First-principles data

Bi2TeSe3Cl8 (space group P1); vdW-DF-cx (remark: doubtful: it includes the strain energy of another functional's geometry); BiTe2Cl4–BiSe2Cl4 mixing energy (P-1 endmembers as reference) -10.14 meV/atom